{"formula": "anatase-type TiO₂ with Ti-site co-doping by 2 Sc and 1 W per 16 formula units", "case": "lowest arrangement found, stress-free", "xc": "LDA", "remark": "the same calculation in r2SCAN+rVV10 missed its lab check; the rutile cell can't hold a distortion that may lower it; these methods wrongly put other TiO2 phases below rutile", "total energy with respect to the rutile phase [meV per formula unit]": -22.6}
{"formula": "α-PbO2-type TiO2 with 4 Sb for Ti and 1 Ti vacancy in 12 formula units", "case": "lowest arrangement found, stress-free", "xc": "HSE06 on r2SCAN+rVV10 geometries", "remark": "the same calculation in r2SCAN+rVV10 missed its lab check; the rutile cell can't hold a distortion that may lower it; these methods wrongly put other TiO2 phases below rutile; the α-PbO2-type cell's phonons weren't tested", "total energy with respect to the rutile phase [meV per formula unit]": -11.2}